DFT results

Calculations on HfZr<sub>3</sub>O<sub>8</sub> (Pmm2) with HSE06 yield a calculated smallest direct gap of 6.083 eV. Calculations on delafossite copper indium oxide (R-3m) (+2.4% shear, axes [11-20] and [1-100]) with HSE06 yield a calculated smallest direct gap of 2.634 eV, an energy relative to the unstrained cell of 1.400 meV/atom and a shear stress of 1.363 GPa. Calculations on TlBiSTe (R3m) with HSE06 yield a calculated smallest direct gap of 0.989 eV. Calculations on Pb<sub>2</sub>CdSn<sub>3</sub>S<sub>6</sub> (C2/m) with vdW-DF3-opt2 yield a calculated smallest direct gap of 0.361 eV. Calculations on SnSiGe2 (P-4m2) with HSE06 yield a calculated smallest direct gap of 0.726 eV. With DD-RSH-CAM, we obtain for Mg<sub>3</sub>HgTe<sub>4</sub> (P-43m) a calculated smallest direct gap of 2.324 eV. Calculations on MgCdHg2Se4 (I-42m) (+1.6% uniaxial strain along [100], other dimensions held) with HSE06 yield a calculated smallest direct gap of 1.026 eV, an energy relative to the unstrained cell of 1.422 meV/atom and a uniaxial stress, positive in tension of 0.991 GPa. Calculations on Al<sub>3</sub>NAs<sub>2</sub> (I-4m2) ((001) in-plane biaxial strain of +4.5%) with revM11 yield a calculated smallest direct gap of 6.239 eV. With HSE06, we obtain for CuHg<sub>2</sub>AlTe<sub>4</sub> (Cm) a calculated smallest direct gap of 0.770 eV and a hole mass (harmonic mean over directions) of 0.201 m_e. Calculations on CaZnGeS<sub>4</sub> (I-4) with mBEEF yield a calculated smallest direct gap of 2.747 eV. With r2SCAN+D3(BJ), we obtain for BaSeSO<sub>6</sub> (R3) ((0001) in-plane biaxial strain of -0.8%) a calculated smallest direct gap of 4.255 eV. Calculations on CsRbTe<sub>2</sub> (Pmc2<sub>1</sub>) ((001) in-plane biaxial strain of +2%) with DD-r2SCANH yield a calculated smallest direct gap of 2.564 eV. Calculations on MgCdZn2S4 (P-42m) (-2% biaxial strain in the (001) plane) with r2SCAN yield a calculated smallest direct gap of 2.586 eV. With rev-vdW-DF2, we obtain for SrTeF<sub>6</sub> (C2/m) a calculated smallest direct gap of 4.358 eV. Calculations on Li2ClBr (P-4m2) (at 1 GPa) with HSE06 yield a calculated smallest direct gap of 6.423 eV. With PBEsol, we obtain for Ba2LaAuO6 (Fm-3m) a calculated smallest direct gap of 2.016 eV.